Calculated properties

We ran r2SCAN on rock salt ZnO(110) (#225) (thickness t = 9.1 Å) and found that its E$_{surf}$ is 1.75 J m⁻². When Zr$_{2}$RhAu$_{6}$(001) (#12) (thickness t = 18.7 Å) is calculated with OFR2 (remark: doubtful: it includes the strain energy of another functional's geometry), the E$_{surf}$ is 1.63 J m⁻². When InGa$_{3}$N$_{3}$As(010) (#8) (thickness t = 7.0 Å) is calculated with r2SCAN, the E$_{surf}$ is 0.51 J m⁻². We ran WC on SrLaCuTe$_{3}$(010) (#11) (thickness t = 4.4 Å) (remark: doubtful: it includes the strain energy of another functional's geometry) and found that its E$_{surf}$ is 0.50 J m⁻². We ran PBEsol on Y$_{2}$RhSi$_{2}$(010) (#12) (thickness t = 4.2 Å) and found that its E$_{surf}$ is 1.77 J m⁻². When BeZnGe$_{2}$As$_{4}$(100) (#82) (thickness t = 13.8 Å) is calculated with HSE06, the E$_{surf}$ is 1.01 J m⁻². When CrNiN$_{2}$(110) (#122) (thickness t = 6.1 Å) is calculated with SevenNet-l3i5 (machine-learned potential), the E$_{surf}$ is 1.12 J m⁻². We ran HSEsol on La$_{2}$SbSe(11$\bar{2}$0) (#166) (thickness t = 11.1 Å) (remark: doubtful: it includes the strain energy of another functional's geometry) and found that its E$_{surf}$ is 1.00 J m⁻².